Calculated properties

We ran r2SCAN+rVV10 on initially clean Ag(111) after adsorption of 20.8 F atoms per nm² (0.86 nm² surface cell) (remark: a rebuilt layer, which a real surface needn't reach) and found that its number of broken back bonds per cell is 72. When I-substituted H/4H-SiC(0001) (one H atop each outermost Si, 1.0 H per nm² replaced) (0.98 nm² surface cell) is calculated with r2SCAN+rVV10 (remark: on the hexagonally stacked one of this polytype's two terraces), the number of broken back bonds per cell is 0. When initially bare GaN(10-10), after adsorbing 2.0 Cl per nm² (0.99 nm² cell) is calculated with r2SCAN+rVV10, the number of broken back bonds per cell is 0. When an initially bare α-Al2O3(1-102) slab carrying 1.6 adsorbed HBr per nm² (1.22 nm² surface cell) is calculated with r2SCAN+rVV10, the number of broken back bonds per cell is 0. When AlN(0001), with NH2 on three in four of the top Al atoms and NH3 on the rest, after adsorbing 2.0 HCl per nm² (1.00 nm² cell) is calculated with r2SCAN+rVV10 (remark: a rebuilt layer, which a real surface needn't reach; the polar slab has an unscreened field), the number of broken back bonds per cell is 3.